Calculated properties

We ran binary-encounter-Bethe (BEB) theory on G0W0 levels//ωB97X-D3(BJ) on gaseous SbCl2(OMe) (name: dichloro(methoxo)antimony) (remark: not checked against measurements) and found that its E(σ_max) for electron-impact ionization is 70 eV.

When the reaction O-H* + SiH2Cl2 → O-SiH2Cl* + HCl (first ligand exchange) on hydroxylated wurtzite ZnO(10-10), with 3.0 terminal OH, 3.0 bridging OH and 3.0 H2O per nm² (1.34 nm² cell) is calculated with RPBE//r²SCAN+rVV10 (remark: r2SCAN+rVV10 missed its lab check on barriers; a higher saddle may lie on the way), the reaction barrier, largest energy increase from a minimum to a saddle is 0.48 eV, the apparent barrier referenced to separated reactants is 0.76 eV, the E_rev‡, largest minimum-to-saddle rise is 0.98 eV and the overall energy barrier including desorption (largest rise from any state to a later one) is 0.76 eV.

We ran LAK on r²SCAN geometries on a Ga atom (bonded to 4 O; 3.77 Å from the defect) at an O vacancy (charge 0; the missing O was bonded to 1 In and 2 Ga; nearest metals In at 1.3 Å, Ga at 1.6 Å, In at 3.5 Å, Ga at 3.5 Å and Ga at 3.5 Å) in amorphous In-Ga oxide (In:Ga = 1:1) (remark: such values missed their lab check; a learned potential made the glass; includes a lasting rearrangement of the glass) and found that its quadrupole interaction constant C_Q of the ⁷¹Ga nucleus is 9.5 MHz.

We ran DD-PBE0 on HSE06 geometries on Ir on C's site in C (space group Fd-3m) (charge 0, spin 1/2, about C3v symmetry, nucleus: C with 4 C at 1.50 to 1.56 Å and 1 Ir at 2.50 Å, 2.5 Å from the atom with the most spin, mean of 3 alike) and found that its A_iso(¹³C) is -14.1 MHz, its ¹³C anisotropic hyperfine parameter b (A∥ = a + 2b) is 0.68 MHz and its Voronoi spin population of the atom is 0.004 electrons.

We ran transition-state theory on ωB97M-V//r²SCAN+rVV10 on the ligand transfer F* + SiHCl(CH3)2 → H* + SiFCl(CH3)2, which hands H to a top Hf atom (originally bonded to 5 F and 3 O) on F-covered monoclinic HfO2(-111), 18.3 F atoms/nm² (1.31 nm² supercell) (remark: r2SCAN+rVV10 missed its lab check on barriers; the products lie above the transition state; the starting site has a lower form; the surface is metastable, as it has a lower form) and found that its log10 r (r in s⁻¹ per free site) from the gas phase at 1 Torr, 150 °C is -7.7, its log10 r (r in s⁻¹ per free site) from the gas phase at 1 Torr, 250 °C is -6.3, its log10 r (r in s⁻¹ per free site) from the gas phase at 1 Torr, 350 °C is -5.4, its log10 k_ads→TS (s⁻¹) at 150 °C, adsorbed state as reactant is -2.6, its log10 k_ads→TS (s⁻¹) at 250 °C, adsorbed state as reactant is 0.1 and its log10 k_ads→TS (s⁻¹) at 350 °C, adsorbed state as reactant is 1.9.

When a substitutional Ag atom in Ge (at the measured lattice, charge -2, spin 1/2, about Cs symmetry, nucleus: Ge with 4 Ge at 2.45 to 2.46 Å, 4.01 Å from the atom with the most spin, mean of 2 alike) is calculated with r²SCAN on HSE06 geometries (remark: probably depends on the cell's size; sensitive to the k-mesh), the Voronoi spin population of the atom is 0.032 electrons.

When an Y dopant on a Ge site in tetragonal GeO2 (spin magnetic moments of 1 and 0 μB in charge states 0 and -1, respectively) is calculated with DD-r²SCAN, the generalised configuration coordinate offset ΔQ between the 0 and -1 charge states is 3.26 amu^½ Å and the maximum atomic displacement between charge states 0 and -1 is 0.26 Å.

When a substitutional B atom neighboring a substitutional Te atom in Si (charge 0, spin 1/2, about Cs symmetry, nucleus: Si with 4 Si at 2.36 Å, 8.13 Å from the atom with the most spin) is calculated with HSE (remark: the cell is far too small for this state; sensitive to the k-mesh; the isotropic part lacks core polarization), the ²⁹Si isotropic hyperfine coupling constant is -18.5 MHz and the axial spin-dipolar term b of the ²⁹Si A-tensor (A∥ = a_iso + 2b) is -0.20 MHz.